Simulation summary

gaseous SiF3(OPh)⁺, doublet, cation of: trifluoro(phenoxy)silane | ωB97X-D3(BJ) | Hirshfeld spin population on the phenoxo ligand 0.98